Computed values

* ScO (Pmmn): r²SCAN resistivity at 300 K of a square wire 8 nm wide in r2SCAN, with any correction for spin-orbit coupling 48.7 μΩ cm, Drude lifetime of the electrons at 300 K in r2SCAN, with any correction for spin-orbit coupling 22.5 fs, phonon-limited resistivity at 77 K by Ziman's formula 2.90 μΩ cm, plasma energy in r2SCAN, with any correction for spin-orbit coupling 2.30 eV, rise of the phonon-limited resistivity with temperature at 300 K in r2SCAN, with any correction for spin-orbit coupling 0.442 % per K, ratio of the highest to the lowest resistivity by direction in r2SCAN, with any correction for spin-orbit coupling 3.83